## a single Au adatom on Cu(111)
r2SCAN+rVV10 results
remark: this method missed its lab check on metal adatoms
Ead, free-atom reference (negative for exothermic adsorption): -3.461 eV